Simulation summary

According to r2SCAN meta-GGA, lead thiosilicate (space group #11) has an E_f of -0.75 eV/atom.
According to r2SCAN meta-GGA, Al₃CoRu₂ (space group #65) has an E_f of -0.67 eV/atom.
At the rev-vdW-DF2 level, Ti3VS3Se5 (space group P3m1) shows a V/N of 20.3 Å^3/atom.
At the DFT (PBEsol) level, In₅Ni (space group #140) shows an electronic DOS in a window of about ±0.4 eV centered on the Fermi energy of 0.357 states/eV per atom.
According to DFT-LDA, TiPdAu6 (space group C2/m) has an electronic DOS in a window of about ±0.2 eV centered on the Fermi energy of 0.597 states/eV per atom.
According to r2SCAN+rVV10, Ir₂SrSi₂ (space group #139) (under uniaxial strain of -3% in the [100] direction) has a theoretical band-gap energy of 0.00 eV.
At the HISS level, Ti₉O₁₇ (space group #2) (+2% equibiaxial strain in (010), other strain components zero) shows a theoretical band-gap energy of 0.00 eV.
At the N12 level, Bi₂ZnK₂Rb₂ (space group #166) shows a hole effective mass mh* harmonically averaged over directions of 1.297 m0, a Voigt–Reuss–Hill shear modulus of 4.78 GPa, an E_VRH of 12.34 GPa, an elastic constant C11 of 17.84 GPa and an elastic constant C12 of 6.24 GPa.
According to HSE06 hybrid DFT, TiHfYKO₆ (space group #216) (at 8 gigapascals) has a theoretical smallest direct gap of 3.898 eV and a hole effective mass mh* harmonically averaged over directions of 1.162 m0.
At the r2SCAN+D3(BJ) level, GaIn₃Se₄ (space group #156) (under uniaxial strain of -2.4% in the [112̄0] direction) shows a hole effective mass mh* harmonically averaged over directions of 0.261 m0, an energy relative to the unstrained structure of 3.576 meV/atom and an applied uniaxial stress (σ > 0 for tension) of -1.705 GPa.
According to HSE06 hybrid DFT, Sc4AsSe4 (space group C2/m) has an E_f of -1.88 eV/atom.
According to r2SCAN meta-GGA, HgCd2SSe2 (space group Imm2) has an average electron effective mass of 0.06 m0.
According to DFT (PBEsol), IrSc₂Mg (space group #123) has an electronic DOS in a window of about ±0.2 eV centered on the Fermi energy of 0.616 states/eV per atom and a mean Fermi velocity ⟨vF⟩ of 3.910 10⁵ m/s.
According to PET-OMat-S (machine-learned potential), Rb2PbTe2 (space group Ibam) has a K0 of 13 GPa.
According to rVV10, SnGe₂S₄Te₂ (space group #8) has an electronic DOS in a window of about ±0.2 eV centered on the Fermi energy of 0.300 states/eV per atom.
At the GLLB-SC level, CaH₂F₄ (space group #70) (remark: doubtful) shows a hole effective mass mh* harmonically averaged over directions of 2.329 m0.